Calculated properties

B on N's site next to B on N's site in h-BN (P63/mmc) (at the measured lattice, charge -1, spin 1/2, about Cs symmetry) was studied in DD-PBE0 on HSE06 geometries, where its integrated spin density summed over all B sites equals 0.88 electrons and its integrated spin density summed over all N sites equals 0.12 electrons.